Formula & Space group & System & observed & Method & Remark & Result \\
\hline
Co2Fe & - & (001)-oriented film, thickness ≈ 8 Å, indexed as {0001} in the underlying hexagonal cell & - & DFT-PBEsol & - & average DOS within approximately ±0.2 eV of the Fermi level 1.031 states/eV per atom; spin polarization P close to the Fermi level -57.77 %; max. atomic spin moment ms 2.688 Bohr magnetons \\
orthorhombic Ge2Si2TaW & Amm2 & (010) surface, thickness t = 7.0 Å & - & DFT-PBE & - & average DOS within approximately ±0.2 eV of the Fermi level 0.684 states/eV per atom \\
bcc Cr & - & (110) surface, thickness t = 4.0 Å & - & optB88-vdW & doubtful & average DOS within approximately ±0.2 eV of the Fermi level 1.316 states/eV per atom \\
bcc In & - & (001) surface, thickness t = 13.3 Å & - & DFT-PBE & - & average DOS within approximately ±0.2 eV of the Fermi level 0.641 states/eV per atom \\
BiVC2 & P3m1 & sheet, 1 layer & - & rev-vdW-DF2 & - & average DOS within approximately ±0.2 eV of the Fermi level 0.520 states/eV per atom \\
monoclinic CoNiSi2 & P21 & (001) surface, thickness t = 4.5 Å & - & DFT (r2SCAN) & - & average DOS within approximately ±0.2 eV of the Fermi level 0.506 states/eV per atom \\
rhombohedral Ca2N & R-3m & (11-20) surface, thickness t = 3.6 Å & - & DFT (r2SCAN) & - & average DOS within approximately ±0.2 eV of the Fermi level 0.346 states/eV per atom \\
CrB-type CaSi & - & (001) surface, thickness t = 15.6 Å & - & DFT-PBEsol & - & average DOS within approximately ±0.2 eV of the Fermi level 0.276 states/eV per atom \\
tetragonal CaN2 & I4/mmm & - & - & DFT-PBEsol & - & average DOS within approximately ±0.2 eV of the Fermi level 0.430 states/eV per atom; mean Fermi velocity ⟨vF⟩ 5.652 10⁵ m/s \\
V2AlC MAX phase & P63/mmc & (10-10) surface, 12.5 Å film & - & DFT-PBEsol & - & average DOS within approximately ±0.2 eV of the Fermi level 0.717 states/eV per atom \\
tetragonal NbRu2Ti & P4/mmm & - & - & DFT-PBE & - & average DOS within approximately ±0.2 eV of the Fermi level 0.797 states/eV per atom; mean Fermi velocity ⟨vF⟩ 3.377 10⁵ m/s; G_VRH 85.25 GPa; Hill-averaged Young's modulus 227.2 GPa; elastic stiffness c11 354.2 GPa; elastic stiffness c12 147.0 GPa \\
trigonal Al2Cu & P-3m1 & - & - & DFT-PBEsol & - & average DOS within approximately ±0.2 eV of the Fermi level 0.269 states/eV per atom; mean Fermi velocity ⟨vF⟩ 9.384 10⁵ m/s \\
body-centered cubic Nb & - & (001) surface, thickness t = 9.9 Å & - & DFT-PBE & - & average DOS within approximately ±0.2 eV of the Fermi level 1.038 states/eV per atom \\
rhombohedral CSi4 & R3m & - & - & DFT-PBEsol & - & average DOS within approximately ±0.2 eV of the Fermi level 0.144 states/eV per atom \\
hexagonal Al3Lu & P63/mmc & (0001) surface, thickness t = 4.6 Å & - & DFT (r2SCAN) & doubtful & average DOS within approximately ±0.2 eV of the Fermi level 0.427 states/eV per atom \\
L11 CoPt & - & - & CoPt (CuAuI type, P4/mmm): ordered moment 1.6 μB (for Co, ordered) & DFT-PBE & - & average DOS within approximately ±0.2 eV of the Fermi level 1.088 states/eV per atom; mean Fermi velocity ⟨vF⟩ 3.843 10⁵ m/s; spin polarization P close to the Fermi level -65.84 %; max. atomic spin moment ms 1.895 Bohr magnetons \\